diffusion of the Si self-interstitial along the coincidence interface of Si-terminated CoSi2(111) with Ta-terminated WC-type TaN(0001) (7:12 supercell match, relative rotation 10.9°, with the strain (-2.2% and -2.2%) applied to TaN) was studied in GGA-PBEsol (remark: the same calculation in r2SCAN missed its lab check; an idealized interface; may depend on the cell's width), where its [-101] migration barrier equals 1.73 eV and its [1-21] migration barrier equals 1.73 eV.

Interstitial Au in AuAl [P21/m] (cell with β = 92°) was studied in GGA-PBEsol (remark: the same calculation in r2SCAN missed its lab check on diffusion in compounds), where its migration energy across (100) equals 1.04 eV, its total diffusion activation energy, E_form + E_mig, across (100) in the stoichiometric crystal at 300 °C equals 2.69 eV, its E_m along b equals 0.47 eV, its activation energy for diffusion along b (formation + migration), stoichiometric crystal at 300 °C equals 2.12 eV, its diffusion barrier along [010] with the lowest metastable state along the pathway as the energy zero equals 0.33 eV and its migration energy across (001) equals 1.03 eV.

the Cu adatom on Al/Cu-terminated D513 Cu2Al3(10-10) (most stable termination, unreconstructed) was studied in RPBE (remark: the same calculation in r2SCAN missed its lab check on pure metals' adatoms; its lowest form is Cu on Al's site plus Al adatom; a lower form of the defect may exist; this ideal face wouldn't be stable in equilibrium), where its energy barrier to migration parallel to [010] equals 0.65 eV, its sum of formation and migration energies for diffusion along [010], stoichiometric composition at 300 °C equals 1.05 eV, its migration energy barrier E_m along [010] with respect to the path's lowest metastable configuration equals 0.44 eV, its E_m (⊥ [010]) equals 0.51 eV, its E_f + E_m, diffusion ⊥ [010], stoichiometric, 300 °C equals 0.91 eV and its diffusion barrier across [010] measured from the lowest-energy metastable state on the pathway equals 0.30 eV.

The aluminum vacancy in cubic AlNi [Pm-3m, cubic] was studied in GGA-PBEsol (remark: the same calculation in r2SCAN missed its lab check on diffusion in compounds; its lowest form is Ni vacancy plus Ni on Al's site), where its diffusion energy barrier equals 1.97 eV, its activation energy for diffusion (formation + migration), stoichiometric crystal at 300 °C equals 3.23 eV and its migration barrier relative to the lowest metastable state along the path equals 1.38 eV.

Within GGA-PBEsol, interstitial manganese diffusion in diamond (C) (path: the lowest for long-range travel, charge +1) is found to have a diffusion energy barrier of 2.41 eV.

the Al adatom on Al/Y-terminated C15 Al2Y(110) (ideal cut, lowest-energy termination) was studied in RPBE (remark: the same calculation in r2SCAN missed its lab check on pure metals' adatoms; a lower path may exist; uses lower magnetic states in which it wasn't relaxed; this ideal face wouldn't be stable in equilibrium), where its E_m (⊥ [-110]) equals 1.92 eV.

diffusion of the Si self-interstitial along the (011) twin boundary in MnP-type NiSi was studied in r²SCAN (remark: not checked against measurements; the defect's lowest form includes an antisite, and might come apart), where its [100] migration barrier equals 0.91 eV, its [01-1] migration barrier equals 0.88 eV, its lowest-direction migration energy relative to bulk equals -0.27 eV and its migration barrier in the easiest direction minus the bulk's, plus the segregation energy equals -0.79 eV.

Al_i diffusion along the Σ3 (111)[1-10] symmetric tilt boundary in IrAl (CsCl type) was studied in r²SCAN (remark: not checked against measurements; the defect's lowest form includes an antisite, and might come apart), where its [1-10] migration barrier equals 1.01 eV, its [11-2] migration barrier equals 1.01 eV, its lowest-direction migration energy relative to bulk equals 0.42 eV and its migration barrier in the easiest direction minus the bulk's, plus the segregation energy equals -7.96 eV.

Interstitial molybdenum diffusion in diamond cubic Si (path: the lowest for long-range travel, charge 0) was studied in r²SCAN (remark: a change of spin could lower the barrier), where its diffusion energy barrier equals 2.23 eV.

Within r²SCAN, V vacancy in VSi2 [P6222] (remark: this method missed its lab check on diffusion in compounds; a lower path may exist; uses lower magnetic states in which it wasn't relaxed) is found to have a migration barrier in the basal plane of 4.76 eV, an activation energy for diffusion in the basal plane (formation + migration), stoichiometric crystal at 300 °C of 6.85 eV, a c-axis migration barrier of 4.76 eV and an activation energy for diffusion along c (formation + migration), stoichiometric crystal at 300 °C of 6.85 eV.

Interstitial indium diffusion in α-Al2O3 (path: the lowest for long-range travel, charge +3) was studied in GGA-PBEsol (remark: not checked against measurements), where its diffusion energy barrier equals 3.37 eV, its pressure derivative of the migration barrier, dE_m/dP equals 6.6 Å3, its ∂E_m/∂ε_biax in the (001) plane, tensile strain positive equals 229 meV/%, its minimum strain derivative of the migration barrier over orientations, uniaxial stress along [100] (tensile strain positive) equals 55 meV/% and its largest (most positive) strain coefficient of the migration energy among orientations, under uniaxial tension along [100] equals 109 meV/%.

Within r²SCAN, interstitial titanium diffusion in baddeleyite-type HfO2 (path: the lowest for long-range travel along one line, charge +4) (remark: not checked against measurements) is found to have a diffusion energy barrier of 2.43 eV.

Interstitial platinum diffusion in monoclinic GaInO4Zn [P2/m, monoclinic] (with its cations ordered, path: the lowest for long-range travel along one line, charge +2) was studied in r²SCAN (remark: not checked against measurements), where its diffusion energy barrier equals 2.20 eV.

Within GGA-PBEsol, the Ni adatom on Ni/Si-terminated fluorite NiSi2(110) (ideal truncation of the bulk crystal) (remark: the same calculation in r2SCAN missed its lab check on pure metals' adatoms; this ideal face wouldn't be stable in equilibrium) is found to have an energy barrier to migration parallel to [-110] of 1.43 eV.

Ni migration by the vacancy mechanism in TiAl3 [I4/mmm] (on Al's site, paired with a vacancy of Al) was studied in r²SCAN (remark: not checked against measurements; activation energies built on it missed their lab check), where its migration energy in the (001) plane equals 1.44 eV, its upper bound on the barrier to 3D long-range migration, E_m equals 1.72 eV and its highest saddle-point energy for solute jumps, relative to the most stable solute–vacancy pair equals 1.44 eV.

diffusion of the pair of substitutional Cu and a vacancy on Ti sites along the Σ5 (310)[001] symmetric tilt grain boundary in rock-salt TiN was studied in RPBE (remark: not checked against measurements), where its [001] migration barrier equals 2.63 eV, its [1-30] migration barrier equals 2.84 eV, its lowest-direction migration energy relative to bulk equals 0.02 eV and its migration barrier in the easiest direction minus the bulk's, plus the segregation energy equals -1.53 eV.

Within r²SCAN, the Cu adatom on Al/Cu-terminated C2/m CuAl(100) (ideal cut, lowest-energy termination, cell with β = 125°) (remark: this method missed its lab check on pure metals' adatoms; a lower path may exist; a lower form of the defect may exist; this ideal face wouldn't be stable in equilibrium) is found to have an E_m (⊥ [0-10]) of 1.23 eV and an E_f + E_m, diffusion ⊥ [0-10], stoichiometric, 300 °C of 2.07 eV.

Ag migration by the interstitial mechanism in 3C-SiC [F-43m] (path: the lowest for long-range travel, charge +1) was studied in GGA-PBEsol (remark: not checked against measurements), where its diffusion energy barrier equals 0.99 eV.

Within r²SCAN, diffusion of the N self-interstitial in bulk WC-type TaN (remark: not checked against measurements) is found to have an energy barrier for migration of 2.70 eV.

the Ti adatom on Si/Ti-terminated C49 TiSi2(001) (ideal cut) was studied in r²SCAN (remark: this method missed its lab check on pure metals' adatoms; its lowest form is Ti on Si's site plus Si adatom; uses lower magnetic states in which it wasn't relaxed; this ideal face wouldn't be stable in equilibrium), where its energy barrier to migration parallel to [100] equals 1.34 eV, its sum of formation and migration energies for diffusion along [100], stoichiometric composition at 300 °C equals 2.94 eV and its relative saddle energy (path ∥ [100], unreconstructed defect taken as zero) equals 0.77 eV.

Within r²SCAN, diffusion of zirconium-site hafnium via zirconium vacancies in monoclinic O2Zr [P2_1/c, monoclinic] (path: the lowest for long-range travel along one line, charge -4) (remark: not checked against measurements) is found to have a diffusion energy barrier of 2.85 eV.

Interstitial nitrogen diffusion in hafnon (HfO4Si) (path: the lowest for long-range travel along one line, charge -3) was studied in r²SCAN (remark: not checked against measurements), where its diffusion energy barrier equals 1.67 eV.

diffusion of the Ni self-interstitial along the coincidence interface of Pnma NiSi(010) with two sheets of graphene (matched at 4:21 surface cells, rotated by 12.6°, graphene strained by 2.4% and 1%) was studied in RPBE+D4 (remark: the same calculation in r2SCAN missed its lab check; an idealized interface; a path might leave an antisite behind; its dispersion energy is unsure), where its [100] migration barrier equals 0.62 eV, its [00-1] migration barrier equals 0.62 eV, its lowest-direction migration energy relative to bulk equals -1.31 eV and its migration barrier in the easiest direction minus the bulk's, plus the segregation energy equals -2.62 eV.

Within RPBE, interstitial Ca in CaSi [Cmcm] (remark: the same calculation in r2SCAN missed its lab check on diffusion in compounds) is found to have a migration barrier along the a axis of 0.64 eV, an activation energy for diffusion along a (formation + migration), stoichiometric crystal at 300 °C of 4.38 eV, a c-axis migration barrier of 1.07 eV and an activation energy for diffusion along c (formation + migration), stoichiometric crystal at 300 °C of 4.82 eV.

Vacancy-assisted copper migration in cubic Rh [Fm-3m, cubic] (on the Rh sublattice, in a pair with one Rh vacancy) was studied in PBEsol on r2SCAN geometries (remark: not checked against measurements), where its E_m (3D) equals 1.84 eV, its highest saddle-point energy for solute jumps, relative to the most stable solute–vacancy pair equals 1.03 eV and its solute–vacancy binding energy (positive = attractive) equals 0.05 eV.

Mo adatom on Mo(111) (bcc) (larger supercell (135 sites), unreconstructed surface) was studied in r²SCAN (remark: this method missed its lab check; this ideal face wouldn't be stable in equilibrium; uses lower magnetic states in which it wasn't relaxed), where its migration energy E_m equals 2.06 eV.

the Al adatom on Al/Y-terminated D019 Al3Y(0001) (ideal truncation of the bulk crystal) was studied in r²SCAN (remark: this method missed its lab check on pure metals' adatoms; this ideal face wouldn't be stable in equilibrium), where its migration energy E_m equals 0.82 eV.

Within RPBE on r2SCAN geometries, interstitial manganese diffusion in cubic CoSi2 [Fm-3m, cubic] (remark: not checked against measurements) is found to have an E_m (3D) of 2.69 eV and a transition-state solution energy of Mn, highest saddle, vs. elemental bulk Mn of 2.08 eV.

Within GGA-PBEsol, interstitial silver diffusion in c-In2O3 (path: the lowest for long-range travel, charge +1) (remark: not checked against measurements) is found to have a diffusion energy barrier of 1.11 eV, a pressure derivative of the migration barrier, dE_m/dP of 4.0 Å3, a lowest slope of migration energy vs. tensile biaxial strain in the (001) plane among hop orientations of -80 meV/%, a highest slope of migration energy vs. tensile biaxial strain in the (001) plane among hop orientations of 5 meV/%, a minimum strain derivative of the migration barrier over orientations, uniaxial stress along [110] (tensile strain positive) of -31 meV/% and a largest (most positive) strain coefficient of the migration energy among orientations, under uniaxial tension along [110] of 35 meV/%.

Interstitial chlorine diffusion in rock-salt MgO (path: the lowest for long-range travel, charge +1) was studied in HSE (remark: not checked against measurements), where its diffusion energy barrier equals 2.21 eV, its pressure derivative of the migration barrier, dE_m/dP equals -1.0 Å3, its lowest slope of migration energy vs. tensile biaxial strain in the (001) plane among hop orientations equals -137 meV/%, its highest slope of migration energy vs. tensile biaxial strain in the (001) plane among hop orientations equals 90 meV/%, its minimum strain derivative of the migration barrier over orientations, uniaxial stress along [110] (tensile strain positive) equals -130 meV/% and its largest (most positive) strain coefficient of the migration energy among orientations, under uniaxial tension along [110] equals 43 meV/%.

Interstitial carbon diffusion in face-centered cubic Ir (path: the lowest for long-range travel) was studied in r²SCAN, where its diffusion energy barrier equals 1.52 eV.